When orthorhombic Ba2Sr2SSe3 (space group Pmmm, no. 47) is calculated with PBEsol+SOC (remark: doubtful: it includes the strain energy of another functional's geometry), the energy of mixing from Ba4SSe3 and Sr4SSe3 in the Pmmm structure is 22.06 meV/atom.